DFT (r2SCAN) run on Au2HfPd (Pmmn, #59) finished: magnetization M = 0.00 μB per atom
r²SCAN+rVV10 run on K2SiAs2 (Ibam) finished: crystallographic density D_x = 2.94 g/cm³, signed distance to the hull of all other phases (positive above) = -87 meV/atom, crystal binding energy relative to isolated atoms = 3.14 eV per atom
DD-r²SCANH run on B5O12Tm3 (Pmna, #53) (remark: 4f levels left out) finished: DD-r2SCANH minimum direct gap minus fundamental gap = 0.08 eV
DFT (r2SCAN) run on HfTa2C2 (Immm) finished: ΔE_f = -0.77 eV per atom
DFT (r2SCAN) run on Bi2Gd6Ru(0001) slab (P-62m, #189) finished: surface energy σ = 1.00 J/m2
DFT (r2SCAN) run on AlPdTb(10-10) slab (P-62m, #189) finished: surface energy σ = 1.44 J/m2
r²SCAN+DMFT at 600 K with no U on the anions run on NiV2O6 (P-1) finished: photon energy at which an insulator's DMFT absorption coefficient reaches 5 μm⁻¹ = 2.6 eV, solar-weighted absorptance of the 200-nm-thick insulator film from dynamical mean-field theory = 17 %, optical absorption coefficient α at λ = 633 nm (DMFT) = 0.0 per μm, DMFT reflectance at 633 nm = 20 %, paramagnetic band gap in the DMFT optical calculation = 2.3 eV
DFT (r2SCAN) run on BNbRu(201) slab (Pmma, #51) finished: work function φ = 4.46 eV
hybrid DFT (HSE06) run on RhSbSe (P213) finished: calculated min. direct gap = 1.55 eV
DFT (r2SCAN) run on ordered Ta0.5Nb0.5CuAl(211) slab (Amm2, #38) finished: surface energy σ = 2.48 J/m2
HSE06 with independent particles, at long wavelengths run on ordered Mg0.5Zn0.5O (Pna21, #33), wavelength: 193 finished: zero-frequency refractive index n(0) from HSE06 bands in the IPA = 1.73, static birefringence Δn (HSE06, IPA) = 0.010
DFT (r2SCAN) run on Mo7Tc(110) slab (Im-3m, #229) finished: surface energy σ = 2.99 J/m2